Crystal, Symmetry, Case, Theory, Remark, Result
Ca5As3, P63/mcm, -, r2SCAN+rVV10, "may be too low, without LO-TO splitting", highest lattice vibrational frequency 276 cm-1
InAlSb2, "R3m, #160", positive charge carriers (holes), r2SCAN with spin–orbit coupling, "The undoped crystal's own electrons and holes change the coefficient by 10 μV/K or more up to 10¹⁸ per cm³ at 900 K, and the second set's often at heavier doping and lower temperature too. Those values hang on the gap, and on giving electrons and holes the same relaxation time. r2SCAN usually makes a gap too narrow. HSE06 gives these bands a gap of 0.91 eV", thermopower at 600 K for a doping level of 1e+18 cm⁻³ 468 μV/K; thermopower at 600 K for a doping level of 1e+19 cm⁻³ 283 μV/K; thermopower at 600 K for a doping level of 1e+20 cm⁻³ 142 μV/K